Compound; Case; Theory; Remark; Activation barrier (from the adsorbed state) [eV]; Transition-state energy (relative to the separated reactants) [eV]
amorphous HfO2 with 6.7×10¹⁴ OH/cm²; reaction LaCp3 → La(C5H5)2* + C5H5* (LaCp3 = tris(cyclopentadienyl)lanthanum), supercell area of 1.19 nm²; ωB97M-V//r2SCAN+rVV10; "r2SCAN+rVV10 missed its lab check on barriers; one patch of a glass that a learned potential made"; 0.79; -0.96